Calculated properties

La_Hf-C_O in monoclinic hafnium dioxide (charge 0, spin 1/2, on the O site with 4 Hf at a mean 2.20 Å, about C1 symmetry, nucleus: Hf with 6 O at 2.00 to 2.35 Å and 1 C at 2.13 Å, 2.13 Å from the atom with the most spin) was studied in PBEsol on HSE06 geometries (remark: the isotropic part lacks core polarization), where its isotropic ¹⁷⁷Hf hyperfine coupling a equals -13.0 MHz and its axial ¹⁷⁷Hf hyperfine coupling b (A∥ = a + 2b) equals 1.04 MHz.